The reaction As-Se + HF → As-F + H-Se of one molecule with one As-Se bond in a-As2Se3 (initial state with the molecule next to one representative site: d(As–Se) = 2.41 Å, ∠As–Se–As = 94°, attacked As neighbors 3 Se, leaving Se neighbors 2 As) was studied in r2SCAN+rVV10 (remark: a learned potential made the glass), where its r(As_attacked–Se_leaving) equals 2.42 Å, its As(attacked)–F(molecule) distance equals 3.19 Å, its interatomic distance between the reacting molecule's F and the migrating H equals 0.96 Å and its distance d(Se–H) between the leaving and transferred atoms equals 3.50 Å.